First-principles data

When vacancy-mediated migration of Zn in PtAl2 (Fm-3m, No. 225) (on Al's site, paired with a vacancy of Al) is calculated with RPBE on r2SCAN geometries (remark: not checked against measurements; activation energies built on it missed their lab check), the Em (3D) is 0.89 eV and the highest transition-state energy among the impurity hops, referenced to the ground-state impurity–vacancy complex is 0.56 eV. We ran optB86b-vdW on r2SCAN geometries on Mn_i diffusion in Hf (P63/mmc, No. 194) (remark: not checked against measurements; activation energies built on it missed their lab check) and found that its migration energy along [001] is 0.16 eV and its Em (3D) is 0.37 eV. We ran PBEsol on diffusion of the pair of substitutional Ti and a vacancy on Al sites in bulk L12 Al3Sc (remark: not checked against measurements; not relaxed in its magnetic state) and found that its activation barrier for migration is 1.09 eV. We ran PBEsol on diffusion of the pair of substitutional Ta and a vacancy on Al sites along the Σ3 (111)[1-10] symmetric tilt grain boundary in CsCl-type IrAl (remark: not checked against measurements) and found that its migration barrier along [1-10] is 2.35 eV, its migration barrier along [11-2] is 2.35 eV, its lowest activation energy for migration along the boundary minus that in the bulk is -1.87 eV and its migration barrier in the easiest direction minus the bulk's, plus the segregation energy is -2.21 eV.